cobalt at the coincidence-lattice interface of molybdenum (110) with the nitrogen-terminated (0001) face of WC-type TaN, 1.05 nm² of interface per solute atom, surface cell ratio 15:14, relative rotation 0.4°, residual TaN strain 1.4% / -0.7%
functional: r2SCAN
remark: not checked against measurements; an idealized interface, with no sites tried inside the TaN; the fracture surfaces are metastable
free-surface segregation energy of a substitutional solute in molybdenum, segregated to the Mo fracture surface (negative if bound): -0.94 eV

Mg at the Σ19 symmetric tilt grain boundary of bcc Mo with boundary plane (116) and tilt axis [1-10], 1 solute atom per 0.61 nm²
functional: r2SCAN
remark: not checked against measurements
solute segregation energy at the as-cleaved fracture surface, no redistribution to more stable sites, relative to a substitutional site in bulk Mo (negative means attraction to the surface): -1.61 eV